| compound | case | method | new Ti-F bond length in the product [Å] | new O-H bond length in the product [Å] |
|---|---|---|---|---|
| fluorinated anatase TiO2(101), with 5.2 terminal F and 5.2 bridging F per nm² | etch step *TiF + *O + HF(g) + H2O(g) → *TiF-F + *O-H + H2O(g), where F is shared with Ti (HF splitting its H-F bond over TiF and O, with H2O as the proton's relay), at a site with one Ti that starts bonded to O at 1.86, O at 1.93, O at 1.93, O at 1.96, O at 2.00 and F at 1.98 Å, 1.16 nm² cell | r²SCAN+rVV10 | 2.03 | 0.98 |